| Crystal | Symmetry | Case | Theory | Calculated minimum direct energy gap [eV] |
|---|---|---|---|---|
| PbCdSSe | R3m, no. 160 | -2% uniaxial deformation along [0001] | LDA | 0.717 |